Computed values

α-quartz SiO2 (P3221), vacancy of O next to a vacancy of O, charge +1, spin 1/2, about C1 symmetry, nucleus: O with 2 Si at 1.61 to 1.64 Å, 1.64 Å from the atom with the most spin, the lower in isotropic coupling's size of 2 such by r2SCAN on HSE06 geometries (remark: this charge is never the stable one; in a test radical the isotropic part was over 25% off the all-electron value) → isotropic hyperfine parameter a for ¹⁷O -25.5 MHz, b(¹⁷O) in A∥ = a + 2b -11.1 MHz